1. InSeO3F (P21/m), (100) surface, 8.4 Å film: hybrid DFT (HSE06) nearest-neighbor distance averaged over all atoms 1.808 Å, distance between the top and bottom atomic planes of the slab 8.092 Å, smallest interatomic separation 1.667 Å
2. MgNi2Al (P4/mmm), (110) surface, 8.1 Å film: DFT (LDA) (remark: doubtful: it includes the strain energy of another functional's geometry) surface formation energy 1.69 J m⁻²
3. RhPt2 (I41/amd), (001) surface, 17.4 Å film: WC (remark: doubtful: it includes the strain energy of another functional's geometry) surface formation energy 2.55 J m⁻²
4. In<sub>2</sub>PSb (C2, No. 5), (100) surface, film 4.4 angstroms in thickness: DFT (r2SCAN) E<sub>vac</sub> − E<sub>CBM</sub> 3.56 eV
5. Nb<sub>4</sub>Mo<sub>5</sub> (P-3m1, No. 164), neutral Mo vacancy (VMo) (next to 1 Mo and 7 Nb), cell size N<sub>atoms</sub> = 36: DFT (PBEsol) near-Fermi-level density of states (DOS, window half-width ≈ 0.4 eV) 0.635 states/eV per atom
6. Ge<sub>5</sub>Si (P2<sub>1</sub>/m, No. 11), (100) surface, slab thickness 13.8 Å, H-passivated: DFT (r2SCAN) ionisation energy 4.60 eV
7. Cd2HgO3 (R-3m), (11-20) surface, 5.1 Å film: vdW-DF2 E<sub>vac</sub> − E<sub>CBM</sub> 4.91 eV
8. Ta<sub>2</sub>NbCN<sub>2</sub> (Cm, No. 8), neutral Ta vacancy (VTa) (site 3 of 4), cell size N<sub>atoms</sub> = 36: DFT (PBEsol) near-Fermi-level density of states (DOS, window half-width ≈ 0.4 eV) 0.399 states/eV per atom